Computed values

We ran r²SCAN on monoclinic CdTcO₄ in C2/c and found that its E_hull is 11 meV per atom, its atomisation energy per atom is 4.58 eV/atom and its ρ_calc is 6.20 g/cm^3.

We ran r²SCAN on hexagonal LuFe₆Ge₆ in P6/mmm and found that its n(Lu 5d) per atom summed over filled states is 2.6, its centre of gravity of the occupied Lu 5d states with respect to the Fermi energy is -3.71 eV, its n(Lu 4f) per atom summed over filled states is 14, its centre of gravity of the occupied Lu 4f states with respect to the Fermi energy is -4.97 eV, its n(Fe 3d) per atom summed over filled states is 6.8 and its centre of gravity of the occupied Fe 3d states with respect to the Fermi energy is -2.96 eV.

When orthorhombic Y₂NiAlSi in Imm2 is calculated with r²SCAN, the aluminum electric field gradient (Vzz) is -0.38 ×10²¹ V/m², the asymmetry parameter of the electric field gradient at Al is 0.61, the magnitude of the Al quadrupole coupling constant is 1.35 MHz, the highest pure quadrupole resonance frequency of aluminum is 0.381 MHz, the silicon electric field gradient (Vzz) is -3.05 ×10²¹ V/m² and the asymmetry parameter of the electric field gradient at Si is 0.50.

We ran r²SCAN on tetragonal BiHfGe₂O₈ in I4̄m2 and found that its 450 nm reflectance is 13 %, its 550 nm reflectance is 14 %, its 633 nm reflectance is 14 % and its 650 nm reflectance is 13 %.

We ran r2SCAN+rVV10 on triclinic C₃₀H₃₀Er₂N₂O₁₆ in P1̄ and found that its energy spacing of the two uppermost valence bands is 0.01 eV.

We ran r²SCAN on SrNi2In5 in Immm and found that its minimum nickel–indium bond distance d_min is 2.49 Å and its minimum strontium–indium bond distance d_min is 3.58 Å.

When monoclinic Rb₂Ce₃S₆ in C2/m is calculated with r2SCAN+rVV10, the minimum cerium–sulfur bond distance d_min is 2.80 Å and the minimum rubidium–sulfur bond distance d_min is 3.37 Å.

When monoclinic Tb₃In₅S₁₂ in P2₁/m is calculated with r²SCAN, the average net Bader charge per Tb atom is 1.96 e, the average net Bader charge per In atom is 1.44 e and the average net Bader charge per S atom is -1.09 e.

We ran r²SCAN on cubic CeEuCoH₆ in F4̄3m and found that its average net Bader charge per Ce atom is 1.67 e, its average net Bader charge per Eu atom is 1.39 e, its average net Bader charge per Co atom is 0.30 e and its average net Bader charge per H atom is -0.56 e.

When NaIn2PuBr6 in R3 is calculated with r2SCAN+U, the E_hull is 13 meV per atom and the ρ_calc is 4.51 g/cm^3.

When CuMnPdO4 in Imma is calculated with r2SCAN+U, the computed Eg is 0.20 eV.

When InTiIrO6 in P42nm is calculated with r²SCAN, the electron effective mass is 2.50 m_0.

When La2FeGe2 in C2/m is calculated with r²SCAN, the shear modulus G is 39.0 GPa, the Young's modulus is 97.6 GPa, the Poisson's ratio ν is 0.25, the ρ_calc is 6.65 g/cm^3, the bulk modulus −V(∂P/∂V) is 65.2 GPa and the elastic anisotropy index Aᵁ is 0.37.

We ran r2SCAN+U shifted to the HSE06 gap on RbFeF4 in Pbcm and found that its RI at 589 nm (along a) is 1.57, its refractive index nb at 589 nm is 1.52 and its refractive index nc at 589 nm is 1.53.

We ran HSE06 on hexagonal La₄MnOSe₆ in P6₃mc and found that its computed Eg is 2.78 eV.

We ran r2SCAN+rVV10 on monoclinic Ba₆P₂I₃Br in C2/m and found that its shear modulus G is 15.8 GPa, its Young's modulus is 40.5 GPa, its Poisson's ratio ν is 0.28, its ρ_calc is 4.79 g/cm^3, its bulk modulus −V(∂P/∂V) is 30.5 GPa and its elastic anisotropy index Aᵁ is 2.5.

We ran r2SCAN+U on cubic Cs₂PuBr₆ in Fm3̄m and found that its heat of formation is -1.90 eV/atom. In experiments on Cs2PuBr6 (Fm-3m), the formation enthalpy is -1697.4 kJ/mol (single crystal, 298.15 K).

When monoclinic Cu₂ZnGeTe₂S₂ in C2 is calculated with r2SCAN shifted to the HSE06 gap, the computed offset of the absorption onset above the band gap is 0.04 eV, the photon energy at which the direct absorption coefficient reaches 10 μm⁻¹ is 1.76 eV, the direct optical absorption coefficient α at λ = 589 nm is 19 per μm and the ideal PCE at 0.5 μm absorber thickness (direct transitions only) is 30.3 %.

We ran r2SCAN+U+rVV10 on trigonal PaTiI₆ in P3̄1m and found that its electron effective mass in the ab plane is 45 m_0 and its electron effective mass along c is 2.6 m_0.

We ran r²SCAN on monoclinic Zr₄PdCu₃ in Cm and found that its interband imaginary permittivity ε″ at 3 eV is 13 and its interband imaginary permittivity ε″ at 5 eV is 7.0.

When triclinic C₂₂H₂₂O₄ in P1̄ is calculated with r2SCAN+rVV10 shifted to the HSE06 gap, the long-wavelength limit of the optical refractive index n∞ is 1.80, the high-frequency dielectric constant is 3.23, the RI at 589 nm is 1.87, the birefringence Δn at long wavelengths is 0.493, the birefringence at 589 nm is 0.606 and the Abbe value is 12.

We ran r²SCAN on tetragonal ScNiAu₂ in I4̄m2 and found that its average net Bader charge per Sc atom is 1.66 e, its average net Bader charge per Ni atom is -0.08 e and its average net Bader charge per Au atom is -0.79 e.

We ran r²SCAN on tetragonal Sr₂AgZn₃Ge₄ in P4̄m2 and found that its elastic stiffness C11 is 100 GPa, its elastic stiffness C12 is 41.0 GPa, its elastic stiffness C13 is 49.0 GPa, its elastic stiffness C33 is 111 GPa, its elastic stiffness C44 is 37.8 GPa and its elastic stiffness C66 is 33.6 GPa.

We ran r2SCAN+U+rVV10 on monoclinic Cu₃NiBr₈ in C2/m and found that its in-plane effective electron mass m*e,∥ is 6.2 m_0, its conduction-band density-of-states effective mass is 10 m_0, its effective density of states in the conduction band at room temperature is 8e+20 cm⁻³, its splitting between the lowest CB and the next like-spin CB is 0.01 eV, its hole eff. mass is 3.3 m_0 and its in-plane hole effective mass is 3.6 m_0.